compound  space group  system  method  remark  surface energy relative to the bulk and H2 molecules [J/m²]
diamond-cubic Ge  Fd-3m  (001) surface, 7.1 Å film, hydrogen-capped  PBE+D3(BJ)  doubtful: it includes the strain energy of another functional's geometry  0.724
BC8 Si(001)  -  hydrogen-terminated film, 13.3 Å thick  r²SCAN  -  0.033
zinc-blende SiGe  F-43m  (110) surface, 4.0 Å film, hydrogen-capped  GGA-PBE  -  0.221